DFT results

At the r²SCAN with semicore states level, an In atom (bonded to 5 O at 2.07 to 2.22 Å) in amorphous InGaZnO4 (defect-free, quenched sample 4) (remark: such values missed their lab check, which had only other elements; a learned potential made the glass; the sign means little, as η is near 1) shows a ¹¹⁵In C_Q of 279 MHz.
At the r2SCAN meta-GGA level, nitrogen incorporated in place of oxygen in an amorphous In-Ga-O network (In-to-Ga ratio of 1 to 2) (0 charge state, N coordinated to one Ga at 1.88 Å and two In at 2.15 and 2.21 Å) (remark: a learned potential made the glass) shows a net charge on that N (Bader partitioning) of -1.12 e.